Simulation summary

* strontium iridium gallium germanide (SrIr4Ga2Ge4) (space group No. 121), (0 0 1) surface, 8.9 Å slab: HISS work function Φ 4.86 eV
* copper indium aluminum oxide (Cu2InAlO4) (space group No. 12): LDA theoretical maximum bandgap in the neighbourhood of the Fermi energy 0.994 eV, theoretical ε(lowest unoccupied) − ε(highest occupied) 0.994 eV
* HgZn4SeTe4 (space group Cm): Stillinger-Weber (force field) bulk modulus K 57 GPa
* Ti3TaMn2 (space group P4/mmm): MACE-MPA-0 (machine-learned potential) wavenumber of the lowest-lying optical phonon at the Brillouin zone centre (negative if imaginary) 79.01 cm⁻¹
* MgCd4SeTe4 (space group Cm), P substituting for Te (site 3 of 4), 1 in 12: mBEEF (remark: doubtful: it includes the strain energy of another functional's geometry) ΔE_sub 2.08 eV
* Pt3In2 intermetallic (space group No. 194), point defect Ge_{In} (site 1 of 3), 1/16 substitution: r2SCAN average DOS within approximately ±0.4 eV of the Fermi level 0.211 states/eV per atom
* Rh5Ni4 intermetallic (space group No. 139), (0 0 1) surface, 3.6 Å slab: r2SCAN theoretical energy gap 0.00 eV
* Ni7As2Te (space group I4/mmm), (100) surface, 3.8 Å film: HSE06 work function Φ 4.48 eV
* Ti3Pd4Sb4 (space group I-42m): LDA (remark: doubtful: it includes the strain energy of another functional's geometry) E_form -0.57 eV/atom
* SrPtZn (space group P63/mmc): PBEsol average DOS within approximately ±0.2 eV of the Fermi level 0.394 states/eV per atom
* scandium zirconium niobium carbide (ScZr2NbC4) (space group No. 74): r2SCAN average DOS within approximately ±0.4 eV of the Fermi level 0.167 states/eV per atom
* Ba5Sn2Bi intermetallic (space group No. 69), point defect P_{Bi}, 1/4 substitution: HSE06 average DOS within approximately ±0.4 eV of the Fermi level 0.384 states/eV per atom